Computed values

SnSbSe2 [P21/m], -0.5% biaxial strain in the (001) plane / r²SCAN / electronic DOS in a window of about ±0.2 eV centered on the Fermi energy: 0.182 states/eV per atom / energy difference ΔE with respect to the unstrained lattice: 0.276 meV atom⁻¹ / average in-plane stress (tensile positive): -0.286 GPa
CaGa2SSe3 [P1] / PBEsol / V/N: 25 Å3/atom
NbPt5Zn2 [I4/mmm], -2% biaxial strain parallel to (001) / r²SCAN / out-of-plane strain normal to (001): 2.615 %
Rb2SbSeCl5 [I4mm] / r²SCANh / calculated Eg: 1.1 eV